{"formula": "otherwise hydrogen-covered InN(0001) surface", "case": "reaction GaCH3(g) + NH2* → NH(GaH(CH3))* (insertion in a surface bond) at a surface In atom, three out of four top-layer atoms carry H, as does an In next to the site, 1.30 nm² simulation cell", "xc": "rev-vdW-DF2//r2SCAN+rVV10", "remark": "not checked against measurements; its electronic state is in doubt; the path was followed in a higher electronic state; the surface has already gained unpaired spins; the surface rearranged as it relaxed", "activation barrier (from the adsorbed state) [eV]": 1.51}
{"formula": "bare tetragonal SrTiO3(001), SrO-ended", "case": "etch step CH2F2(g) → CH2F (on 1 O and 1 Sr) + F (on 2 Sr), with the surface's Ti-O and Sr-O parted (CH2F2 breaking its C-F bond), 1.21 nm² cell", "xc": "r2SCAN+rVV10", "remark": "not checked against measurements", "activation barrier (from the adsorbed state) [eV]": 1.87, "transition-state energy (relative to the separated reactants) [eV]": 1.32, "reverse barrier [eV]": 3.69}
{"formula": "α-cristobalite SiO2(101) with 4.9 single silanols per nm²", "case": "reaction O-H* + InEt3 → O-InEt2* + C2H6 (first ligand exchange), 1.63 nm² cell", "xc": "HSE06-D3(BJ)//r2SCAN+rVV10", "remark": "r2SCAN+rVV10 missed its lab check on barriers", "activation barrier (from the adsorbed state) [eV]": 0.61, "transition-state energy (relative to the separated reactants) [eV]": -0.44, "reverse barrier (from the adsorbed products) [eV]": 1.87, "overall barrier (largest rise from any state to a later one, desorption included) [eV]": 0.61}
{"formula": "(110)-oriented rutile TiO2 with a bare surface", "case": "ligand transfer O* + COF2 → O-COF* + F*, which hands F to a top Ti atom (originally bonded to 5 O), 1.15 nm² surface cell", "xc": "r2SCAN+rVV10", "remark": "not checked against measurements; sensitive to the slab's thickness", "activation barrier (from the adsorbed state) [eV]": 0.87, "transition-state energy (relative to the separated reactants) [eV]": -0.40, "reverse barrier [eV]": 2.10}
{"formula": "otherwise clean Si(001)-2×1 with a top layer of Ge", "case": "reaction SbH* → Sb* + H* (decomposition of an adsorbed fragment; the group's H moves to a surface Ge atom that is bonded to its site) bridging neighbouring atoms of two dimers in one row (Ge and Ge), 2.36 nm² supercell", "xc": "r2SCAN+rVV10", "remark": "this method missed its lab check on barriers; a state with two lone dangling bonds may have a lower, spin-polarized form", "activation barrier [eV]": 0.68, "reverse barrier [eV]": 0.92}
{"formula": "β-phase Si3N4(0001) at coverages of 6.0 NH2 nm⁻² and 6.0 NH nm⁻²", "case": "reaction N-H* + TiBr4 → N-TiBr3* + HBr (first ligand exchange), 1.50 nm² supercell", "xc": "r2SCAN+rVV10", "remark": "this method missed its lab check on barriers; a lower path may exist", "activation barrier (from an intermediate) [eV]": 0.89, "transition-state energy (relative to the separated reactants) [eV]": -0.06, "reverse barrier (from an intermediate) [eV]": 0.24, "overall barrier (largest rise from any state to a later one, desorption included) [eV]": 0.93}
{"formula": "otherwise H-covered Ge(110)", "case": "reaction Ga(CH3)2* + H* → GaCH3* + CH4(g) (elimination from an adsorbed fragment; the group's CH3 leaves with the other site's H) at two bonded surface atoms (Ge-Ga(CH3)2 and Ge-H), 1.36 nm² cell", "xc": "r2SCAN+rVV10", "remark": "not checked against measurements", "activation barrier [eV]": 1.81, "reverse barrier (from the adsorbed products) [eV]": 1.34}
{"formula": "amorphous Si:H at 10 at.% H concentration (cell composition H12Si108)", "case": "reaction Si-H + H2S → Si-SH + H2 of one molecule with one Si-H bond, at one typical 1.5 Å bond, attacked Si bonded to 1 H and 3 Si, leaving H bonded to 1 Si", "xc": "PBE0-D3(BJ) on r2SCAN+rVV10 geometries", "remark": "barely checked against measurements; a learned potential made the glass; other bonds change too; probably about 0.2 eV too low, to judge by coupled cluster on molecules; includes the molecule's move from another atom, where it may react more easily", "activation barrier (from the molecule's lowest state beside the bond) [eV]": 2.23}
{"formula": "hydroxylated monoclinic HfO2(-111), with 2.3 terminal OH and 2.3 bridging OH per nm²", "case": "reaction O-H* + SiH4 → O-SiH3* + H2 (first ligand exchange), 1.31 nm² supercell", "xc": "r2SCAN+rVV10", "remark": "this method missed its lab check on barriers; the saddle may be that of another motion", "activation barrier (from the adsorbed state) [eV]": 0.50, "transition-state energy (relative to the separated reactants) [eV]": 0.01, "reverse barrier (from the adsorbed products) [eV]": 1.19, "overall barrier (largest rise from any state to a later one, desorption included) [eV]": 0.50}
{"formula": "bare C-type (bixbyite) Y2O3(111)", "case": "etch step *Y + *OH + HF(g) → *Y-F + H2O(g) (HF turning OH into H2O; once the site has reacted with 1 HF), 1.94 nm² surface cell", "xc": "r2SCAN+rVV10", "remark": "not checked against measurements; a higher saddle may lie on the way; the barrier may be largely the molecule's release from another site", "activation barrier (from the adsorbed state) [eV]": 1.02, "transition-state energy (relative to the separated reactants) [eV]": -0.18, "reverse barrier (from the adsorbed products) [eV]": 1.30}
{"formula": "otherwise clean AlSb(110)", "case": "reaction H* + H* → H2(g) (recombinative desorption) at two top atoms that face each other across a trough (Al-H and Sb-H), 1.61 nm² cell", "xc": "ωB97M-V//r2SCAN+rVV10", "remark": "r2SCAN+rVV10 missed its lab check on barriers", "activation barrier [eV]": 0.99, "reverse barrier (from the adsorbed products) [eV]": 1.35}
{"formula": "clean wurtzite ZnO(10-10) surface", "case": "ligand transfer O* + WOF4 → O-WOF3* + F*, which hands F to a top Zn atom (originally bonded to 3 O), 1.34 nm² surface cell", "xc": "r2SCAN+rVV10", "remark": "not checked against measurements; a higher saddle may lie on the way", "activation barrier (from the adsorbed state) [eV]": 0.64, "transition-state energy (relative to the separated reactants) [eV]": -1.96, "reverse barrier [eV]": 0.16}
{"formula": "4H-SiC(0001):OH (one OH per top Si)", "case": "reaction O-H* + SiH3(NiPr2) → O-SiH3* + HNiPr2 (first ligand exchange), 0.98 nm² surface cell", "xc": "RPBE//r2SCAN+rVV10", "remark": "r2SCAN+rVV10 missed its lab check on barriers; a higher saddle may lie on the way; a lower path may exist; on the hexagonally stacked one of this polytype's two terraces", "activation barrier (from the adsorbed state) [eV]": 1.23, "transition-state energy (relative to the separated reactants) [eV]": 1.57}
{"formula": "glassy GeS2", "case": "reaction S-S + NH3 → S-NH2 + H-S of one molecule with one S-S bond, at one typical 2.06 Å bond, attacked S bonded to 1 S and 1 Ge, leaving S bonded to 1 S and 1 Ge at 94° to the bond", "xc": "r2SCAN+rVV10", "remark": "barely checked against measurements; a learned potential made the glass; other bonds change too; probably about 0.2 eV too low, to judge by coupled cluster on molecules; the highest of 2 saddles; includes the molecule's move from another atom, where it may react more easily", "activation barrier (from the molecule's lowest state beside the bond) [eV]": 2.14}
{"formula": "hydroxylated α-phase Al2O3(0001) at 15.3 bridging OH per nm²", "case": "reaction O-H* + AsCl3 → O-AsCl2* + HCl (first ligand exchange), 1.37 nm² supercell", "xc": "RPBE//r2SCAN+rVV10", "remark": "r2SCAN+rVV10 missed its lab check on barriers", "activation barrier (from the adsorbed state) [eV]": 0.79, "transition-state energy (relative to the separated reactants) [eV]": 0.86, "reverse barrier (from the adsorbed products) [eV]": 0.41, "overall barrier (largest rise from any state to a later one, desorption included) [eV]": 0.86}
{"formula": "clean m-ZrO2(001)", "case": "etch step COF2(g) → COF (on 1 O and 1 Zr) + F (on 2 Zr), with the surface's Zr-O and Zr-O formed, and Zr-O parted (COF2 breaking its C-F bond), 1.07 nm² surface cell", "xc": "r2SCAN+rVV10", "remark": "not checked against measurements; a higher saddle may lie on the way; no saddle was found; the barrier from the intact adsorbed state is unknown; the saddle covers only a later part of the step; the surface is metastable, as it has a lower form", "activation barrier (from the start of the path) [eV]": 0.00}
{"formula": "diamond(111):H at one monolayer, one H bonded to each outermost C atom", "case": "etch step (*C)3CH + HF(g) → (*C)2CHF + *CH (HF breaking the C-C back bond), 0.88 nm² surface cell", "xc": "r2SCAN+rVV10", "remark": "this method missed its lab check on barriers", "activation barrier (from the adsorbed state) [eV]": 5.48, "transition-state energy (relative to the separated reactants) [eV]": 5.35, "reverse barrier [eV]": 0.34}
{"formula": "(110) face of germanium capped with hydrogen atoms", "case": "reaction H* + H* → H2(g) (recombinative desorption) at two top atoms that face each other across a trough (Ge-H and Sn-H), 1.36 nm² surface cell", "xc": "r2SCAN+rVV10", "remark": "this method missed its lab check on barriers", "activation barrier [eV]": 1.37, "reverse barrier (from the adsorbed products) [eV]": 0.08, "overall barrier (largest rise from any state to a later one, desorption included) [eV]": 1.37}
{"formula": "Cu(100) clean surface", "case": "reaction SiH2Cl2 → SiH2Cl* + Cl* (dissociative adsorption), 1.01 nm² surface cell", "xc": "rev-vdW-DF2//r2SCAN+rVV10", "remark": "r2SCAN+rVV10 missed its lab check on barriers", "activation barrier (from the adsorbed state) [eV]": 0.22, "transition-state energy (relative to the separated reactants) [eV]": -0.33, "reverse barrier [eV]": 0.74, "overall barrier (largest rise from any state to a later one) [eV]": 0.22}
{"formula": "hydroxylated rutile SnO2(110) with 4.7 terminal and 4.7 bridging OH groups per nm²", "case": "reaction O-H* + O-SnI3* → (O)2SnI2* + HI (later ligand exchange; following O-H* + SnI4 → O-SnI3* + HI; the grafted Sn is bonded to one O and one OH of the surface), 1.29 nm² surface cell", "xc": "r2SCAN+rVV10", "remark": "this method missed its lab check on barriers; a lower path may exist; sensitive to the slab's thickness; the saddle may be that of another motion", "activation barrier [eV]": 1.18, "reverse barrier (from an intermediate) [eV]": 0.04, "overall barrier (largest rise from any state to a later one, desorption included) [eV]": 1.43}
{"formula": "Si(111) with a single hydrogen atom chemisorbed on each first-layer silicon atom", "case": "etch step (*Si)3SiCl + HF(g) → (*Si)2SiClF + *SiH (HF breaking the Si-Si back bond), 1.15 nm² surface cell", "xc": "rev-vdW-DF2//r2SCAN+rVV10", "remark": "r2SCAN+rVV10 missed its lab check on barriers; other bonds change too", "activation barrier (from the adsorbed state) [eV]": 1.89, "transition-state energy (relative to the separated reactants) [eV]": 1.67, "reverse barrier [eV]": 1.85}
{"formula": "amorphous Si2N2O surface bearing 1.7 NH2 groups, 3.4 OH groups and 3.4 NH groups per square nanometer", "case": "etch step (*NH)2(*O)Si(OH) + HF(g) + H2O(g) → (*NH)2SiF(OH) + *OH + H2O(g) (HF breaking the Si-O back bond, with H2O as the proton's relay), 1.18 nm² slab cell, reaction at the Si with starting bonds of 1.62 and 1.66 Å to O and 1.70 and 1.73 Å to N, of which the 1.66 Å one is cleaved", "xc": "HSE06-D3(BJ)//r2SCAN+rVV10", "remark": "r2SCAN+rVV10 missed its lab check on barriers; a lower path may exist; its edge-sharing tetrahedra may be unusually reactive; one patch of a glass that a learned potential made; one site of one small amorphous model; the surface is metastable, as it has a lower form", "activation barrier (from the adsorbed state) [eV]": 2.48, "transition-state energy (relative to the separated reactants) [eV]": 0.98, "reverse barrier (from the adsorbed products) [eV]": 2.26}
{"formula": "otherwise bare InP(110)", "case": "reaction H* + H* → H2(g) (recombinative desorption) at two top atoms that face each other across a trough (In-H and P-H), 1.47 nm² surface cell", "xc": "ωB97M-V//r2SCAN+rVV10", "remark": "r2SCAN+rVV10 missed its lab check on barriers", "activation barrier [eV]": 1.11, "reverse barrier (from the adsorbed products) [eV]": 1.24}
{"formula": "glassy Na2Si2O5", "case": "reaction Na-O + NH3 → Na-NH2 + H-O of one molecule with one Na-O bond, single Na–O bond (2.2 Å) chosen for low TS and product energies, attacked Na with 3 O neighbours, leaving O with 1 Si and 2 Na neighbours at angles of 87° and 145° to the bond", "xc": "PBE0-D3(BJ) on r2SCAN+rVV10 geometries", "remark": "barely checked against measurements; a learned potential made the glass; other bonds change too; probably about 0.2 eV too low, to judge by coupled cluster on molecules; the search is unsure in glasses with a metal", "activation barrier (from the molecule's lowest state beside the bond) [eV]": 1.03}